First-principles data

Crystal & Space group & System & Method & Remark & ΔE$_{sub}$ [eV] \\
\hline
monoclinic Ag$_4$Ge$_2$HgS$_7$ & Cc, #9 & Si replacing Ge (SiGe) (site 1 of 2), sublattice concentration 1/4 & DFT (LDA) & - & -0.93 \\
wurtzite BP & - & Cr replacing B (CrB), sublattice concentration 1/36 & DFT-PBEsol & - & 4.06 \\
tetragonal CsNb$_3$O$_{10}$Sr$_2$ & P4/mmm, #123 & Ta replacing Nb (TaNb) (6-fold site), sublattice concentration 1/6 & DFT (r2SCAN) & doubtful & -0.77 \\
tetragonal BiCa$_2$OSbSr$_2$ & I4mm, #107 & P replacing Bi (PBi), sublattice concentration 1/5 & r2SCAN+D4 & - & -0.32 \\
infinite-layer CaCuO$_2$ & - & F replacing O (FO), sublattice concentration 1/16 & DFT-PBEsol & - & -1.21 \\
triclinic C$_4$HfMoZr$_2$ & P-1, #2 & Ge replacing C (GeC) (next to 2 Hf, 1 Mo and 3 Zr), sublattice concentration 1/16 & DFT-PBEsol & - & 2.97 \\
tetragonal Al$_5$BaSc$_4$ & P4/mmm, #123 & Zn replacing Al (ZnAl) (site 3 of 3), sublattice concentration 1/20 & DFT-PBEsol & - & 0.11 \\
cubic Br$_6$Cs$_2$Mo & Fm-3m, #225 & Al replacing Mo (AlMo), sublattice concentration 1/4 & DFT (r2SCAN) & - & -1.37 \\
vacancy-ordered double perovskite Br$_6$K$_2$Ru & - & S replacing Br (SBr), sublattice concentration 1/24 & DFT (LDA) & doubtful: it includes the strain energy of another functional's geometry & 1.52 \\
Sr2CaIr & Pnma & Co substituting for Ir, 1 in 8 & PET-OMat-S (machine-learned potential) & - & 1.76 \\
CaYSe2 & P4/mmm & Pb substituting for Ca, 1 in 8 & DFT (r2SCAN) & - & 3.91 \\
KTaO3 & Pm-3m & Sn substituting for Ta, 1 in 8 & r2SCAN+D3(BJ) & doubtful: it includes the strain energy of another functional's geometry & 6.77 \\
trigonal Fe$_2$Hf$_3$In$_3$ & P31m, #157 & Ga replacing In (GaIn), sublattice concentration 1/9 & BLYP & doubtful: it includes the strain energy of another functional's geometry & -0.51 \\
trigonal C$_3$Ta$_2$Ti & P-3m1, #164 & Si replacing C (SiC) (site 4 of 4), sublattice concentration 1/24 & DFT (r2SCAN) & - & 4.15 \\
cubic In$_2$NZr$_6$ & Fm-3m, #225 & O replacing N (ON), sublattice concentration 1/4 & hybrid DFT (HSE06) & - & -1.88 \\
trigonal ordered WSSe$_{0.5}$Te$_{0.5}$ & P3m1, #156 & As replacing Te (AsTe) (site 2 of 2), sublattice concentration 1/6 & PET-OMat-S (machine-learned potential) & doubtful: it includes the strain energy of another functional's geometry & -0.01 \\